Simulation summary

We ran RPBE//rev-vdW-DF2 on the elementary step CCHCHO* + * → CCHCO* + H* on Ru(0001) (remark: not checked against measurements) and found that its reaction energy with each species adsorbed separately is -0.03 eV.